{"formula": "MnGeN2", "sg": "P63/mmc", "xc": "DFT (PBEsol)", "polycrystalline transverse sound velocity [km/s]": 4.082, "Debye temperature from elastic constants [K]": 618.6}
{"formula": "Pb₃HgS₂Te₂", "sg": "P3m1", "xc": "OFR2", "remark": "doubtful: the gap is so narrow that the bands may be crossed or inverted", "calculated lowest direct band-gap energy E_dir [eV]": 0.887}
{"formula": "ZnInGaSeS₂Te", "sg": "P1", "xc": "PET-OMAD-S+D3(BJ) (machine-learned potential)", "polycrystalline transverse sound velocity [km/s]": 2.116, "Debye temperature from elastic constants [K]": 242.8}
{"formula": "TaCrC", "sg": "P3m1", "case": "-0.75% equibiaxial strain in (112̄0)", "xc": "PBEsol+DMFT", "largest paramagnetic-state d-shell local moment at long times [Bohr magnetons]": 0.196, "maximum instantaneous local moment of a d shell [Bohr magnetons]": 1.932, "mass enhancement m*/m": 1.227}